Within harmonic transition-state theory on rev-vdW-DF2, *COH → *CO + *H over Ru(0001) (remark: this method missed its lab check on barriers) is found to have a log10 of the forward rate constant in s⁻¹ (200 °C) of 3.8, a log10 of the forward rate constant in s⁻¹ (300 °C) of 5.3, a log10 of the forward rate constant in s⁻¹ (400 °C) of 6.5 and a log10 of the backward rate constant in s⁻¹ (300 °C, per site at unit coverages) of -2.2.
Within harmonic transition-state theory on r2SCAN+rVV10//rev-vdW-DF2, MoO(C₆H₆)(a) → MoO(a) + C₆H₆(a) on the molybdenum (111) surface (remark: the same calculation in rev-vdW-DF2 missed its lab check on barriers; no saddle, as the path falls straight to the products) is found to have a log10 of the forward rate constant in s⁻¹ (200 °C) of 6.3, a log10 of the forward rate constant in s⁻¹ (300 °C) of 7.6, a log10 of the forward rate constant in s⁻¹ (400 °C) of 8.4 and a log10 of the backward rate constant in s⁻¹ (300 °C, per site at unit coverages) of 8.9.